{"compound": "CdSnP2 (100) grown on PbS (100)", "method": "r2SCAN+rVV10 with HSE06 band edges", "remark": "this method missed its lab check", "VBM of the film relative to the substrate [eV]": -0.18, "CBM of the film relative to the substrate [eV]": 0.72}